Computed values

Calculations on a lead dopant on an aluminum site in Mn2CoAl (space group F-43m) (1 in every 8 substituted) with r²SCAN+rVV10 (remark: doubtful: the run may have ended in a false, metastable or unconverged electronic or spin state) yield a net spin moment of the cell of 65 μB and a largest spin moment on one atom of 3.682 μB. Calculations on an oxygen dopant on a chlorine site in Rb2LiLuCl6 (space group Fm-3m) (1 in every 24 substituted) with BEEF-vdW yield a net spin moment of the cell of 0.999 μB and a largest spin moment on one atom of 0.694 μB. With PBEsol, we obtain for a selenium dopant on a chlorine site in FrCdCl3 (space group P63/mmc) (1 in every 18 substituted) a net spin moment of the cell of 0.999 μB and a largest spin moment on one atom of 0.496 μB. Calculations on a germanium dopant on a phosphorus site (next to 2 Al and 2 B) in ordered Ga0.5Al1.5BP3 (space group C2) (1 in every 18 substituted) with LDA (remark: doubtful: the moment doesn't fit the electron count, so bands are partly filled on this k-mesh) yield a net spin moment of the cell of 0.850 μB and a largest spin moment on one atom of 0.298 μB. Calculations on a bromine dopant on a tellurium site (site 1 of 3) in VPd3Te8 (space group C2/m) (1 in every 24 substituted) with HSE06 (remark: not the ground state; doubtful: the cells may be in different spin or electronic states, so their differences needn't come from the stated change) yield a net spin moment of the cell of 5.935 μB and a largest spin moment on one atom of 2.441 μB. With r²SCAN+D3(BJ), we obtain for a neutral missing boron atom in LiCa4B3N6 (space group Im-3m) (supercell of 28 atoms) a net spin moment of the cell of 1 μB and a largest spin moment on one atom of 0.320 μB. With BEEF-vdW, we obtain for Ga substituting for Zr in ZrSiO4 (space group I41/amd) (1 in 6) (remark: doubtful: the moment doesn't fit the electron count, so bands are partly filled on this k-mesh) a net spin moment of the cell of 0.697 μB and a largest spin moment on one atom of 0.043 μB. With r²SCAN+D3(BJ)-ATM, we obtain for a germanium dopant on a nitrogen site in La5NO2S4 (space group P-1) (1 in every 4 substituted) a net spin moment of the cell of 1 μB and a largest spin moment on one atom of 0.369 μB. With HLE17, we obtain for a tantalum dopant on a hafnium site in tetragonal perovskite strontium hafnate (Ta doping level: 25%) a net spin moment of the cell of 0.992 μB and a largest spin moment on one atom of 0.582 μB. Calculations on a tellurium dopant on an iodine site (site 1 of 2) in KScTl2I6 (space group R3) (1 in every 18 substituted) with WC yield a net spin moment of the cell of 1 μB and a largest spin moment on one atom of 0.525 μB. With PBEsol, we obtain for a neutral missing bromine atom in a sheet of LuH2Br (supercell of 32 atoms) a net spin moment of the cell of 1 μB and a largest spin moment on one atom of 0.047 μB. With LDA, we obtain for a neutral missing aluminum atom (site 6 of 6) in Al6BP7 (space group R3m) (supercell of 56 atoms) (remark: doubtful) a net spin moment of the cell of 0.962 μB.